First-principles data

Ba2In2Sn (space group No. 12) / r²SCAN / resistivity × MFP, worst axis 201 ×10⁻¹⁶ Ω m²
TiTa3Mo (space group No. 8) / r²SCAN / absorptive part of the interband relative permittivity at 0.5 eV 142 / absorptive part of the interband relative permittivity at 0.75 eV 78 / absorptive part of the interband relative permittivity at 1 eV 48 / absorptive part of the interband relative permittivity at 1.25 eV 28 / absorptive part of the interband relative permittivity at 1.5 eV 20 / absorptive part of the interband relative permittivity at 2 eV 17